Simulation summary

Crystal & Space group & Case & Theory & Remark & Result \\
\hline
single Cu adatom on the Co(0001) surface alloy with 25 at.% Ta in the outermost layer & - & - & RPBE & not checked against measurements; the added element's arrangement is assumed & hopping barrier along the easiest diffusion direction 0.382 eV \\
MgO & Fm-3m & P on O's site, net spin 0 μB at charge +3 and 1 μB at charge +2 & DFT-r2SCAN & it has rearranged away from the named sites; one charge is never the lowest (negative U) & configuration coordinate displacement ΔQ for the +3/+2 transition 8.92 amu^½ Å; ΔR$_{max}$ between charge states +3 and +2 1.13 Å \\
C54 TiSi2(001) / 7.7 Cl atoms per nm² / bcc Mo(110) junction & - & stack given bottom-up, 4 surface cells matched to 11, strains of up to 2%, close-packed rows twisted 13° from one crystal to the next, shortest axis a, longest axis c & DFT-r2SCAN & an idealized interface; a lower structure may exist & mean Bader net charge q of the Cl atoms in the interfacial layer -0.70 e; shortest Cl–Si interatomic distance 2.88 Å; shortest Cl–Ti interatomic distance 2.29 Å; shortest Cl–Mo interatomic distance 2.40 Å \\
Sc-doped monoclinic HfO$_{2}$ (P21/c) with Sc on 6.25% of cation sites and charge-compensating vacancies on 1.56% of O sites & - & Hf$_{30}$Sc$_{2}$O$_{63}$ SQS supercell, one configuration, matched to the polar phase's (001) plane at +3% biaxial strain, own lowest-energy orientation & HSE06 on r²SCAN+rVV10 geometries & not checked against measurements & computed band gap E$_{g}$ (counting any defect levels) 5.2 eV \\
amorphous SiO$_{2}$ with 4.1 OH/nm² & - & trimethoxy(propyl)silane adsorbed, lateral cell area 1.45 nm², under 10 Pa of gas & transition-state theory on ωB97M-V//r²SCAN+rVV10 & not checked against measurements; one patch of a glass that a learned potential made; the slab has a lower form & log10 of the equilibrium fractional coverage of the molecular (non-dissociated) precursor state at 250 °C, ignoring its reactions -3.2 \\
a free-standing (011) film of 8 cation layers cut from polar orthorhombic (Pca21) HfO2 & - & polar axis c, with 2 H2O taken up on each face and 1 × (H⁺ taken off on the positive face and H⁺ added on the negative face) per 37 Å² cell & PBEsol on r²SCAN+rVV10 geometries & not checked against measurements; sensitive to the arrangement of H & E$_{vac}$ at the face with positive polarisation charge referenced to E$_{vac}$ at the face with negative polarisation charge 1.25 eV \\
freestanding (100)-oriented antipolar Pbca Hf$_{0.5}$Zr$_{0.5}$O$_{2}$ thin film with a thickness of 7 cation layers & - & Miller indices referred to a 10.0 × 5.2 × 5.1 Å cell, alternating Hf and Zr planes, clean surface & r²SCAN on r²SCAN+rVV10 geometries & not checked against measurements & surface formation energy (mean of both faces) 2.0 J/m²; ΔE vs. bulk monoclinic (P21/c) 523.5 meV per cation; parent-crystal ΔE vs. bulk monoclinic (P21/c) 40.9 meV per cation; absolute vacuum-level difference between the two surfaces 0.15 eV \\
aqueous reaction with reactants H$_{2}$O$_{2}$ and SiHF(OH)$_{2}$ and products H$_{2}$O and SiF(OH)$_{3}$ & - & 1 M in pure H2O, no dissociation, no explicit solvent waters & ωB97M-V/C-PCM//B3LYP-D4 & checked against only a few measurements & ΔG at 25 °C -441.8 kJ/mol \\
HfF$_{4}$ (100) & - & reaction Hf(C2H5)3* + F* + C2H6(g) → Hf(C2H5)4* + HF(g) at a top Hf atom (originally bonded to 6 F), surface area of 1.52 nm² per cell & RPBE//r²SCAN+rVV10 & not checked against measurements & ΔE of ligand uptake 3.09 eV \\
Pt & Fm-3m & B migration by the interstitial mechanism & PBEsol + harmonic transition-state theory on rescaled r²SCAN geometries and vibrations & the same calculation in r2SCAN missed its lab check on diffusivities; run without spin, though r2SCAN would give the crystal moments & log10 of the diffusion coefficient in m²/s at 100 °C -24.2; log10 of the diffusion coefficient in m²/s at 400 °C -16.2; log10 of the diffusion coefficient in m²/s at 800 °C -12.4; Arrhenius activation energy E$_{a}$ of diffusion at 400 °C 1.34 eV; log10 D$_{0}$ (D$_{0}$ in m²/s, T = 400 °C) -6.1 \\
surface reaction Mo(C$_{2}$H$_{5}$)F$_{4}$_ads → Mo(C$_{2}$H$_{4}$)F$_{4}$_ads + H_ads on single-crystal Mo(110) & - & - & RPBE//rev-vdW-DF2 & - & activation energy (E$_{a}$) relative to the adsorbed reactant state 0.60 eV \\
the intermediate in the aqueous cleavage of the B-O bond of [B(OH)F2-OSiH3]⁻ (a cluster model of borosilicate glass) by water (helped by H3PO4) & - & 3 further explicit waters, etchant at 1 mol/L, dissociative path; at this point: with the bond broken and nothing in its place & ωB97M-V/SMD//B3LYP-D4 & - & Wiberg bond order between the central B and the leaving O 0.07; IAO partial charge of the central B 1.11 e; IAO charge on the leaving O -0.88 e \\